First-principles data

At the r2SCAN+rVV10 level, intermetallic Fe$_{2}$IrGa (F$\bar{4}$3m) shows a shear modulus of 52 GPa and a Young's modulus of 144 GPa.